Simulation summary

a-InGaZnO4 (cooling rate 3 K/ps), O atom (bonded to 1 In and 2 Ga; 2.69 Å from the defect) at an O vacancy holding one H (charge +1; as H on metal; the missing O was bonded to 2 In and 1 Zn; nearest metals Zn at 2.1 Å, In at 2.1 Å, In at 2.1 Å, Ga at 3.0 Å and Zn at 3.5 Å) by HSE06 on r2SCAN geometries (remark: such values missed their lab check; a learned potential made the glass) => ¹⁷O C_Q 4.80 MHz